First-principles data

Formula  System  Theory  Remark  Quadrupole coupling C_Q of ¹⁷O [MHz]
amorphous InGaZnO4  O atom (bonded to 2 Ga and 1 Zn; 3.81 Å from the defect) at interstitial H (charge -1; as a hydroxyl; nearest metals Ga at 2.4 Å, Ga at 2.6 Å, Zn at 2.9 Å, In at 2.9 Å and Zn at 3.0 Å)  LAK on r2SCAN geometries  such values missed their lab check; a learned potential made the glass; it may ionize in a larger cell; metals trap two of the electrons, and in HSE06 such forms are almost never as stable as charge +1; includes a lasting rearrangement of the glass  3.55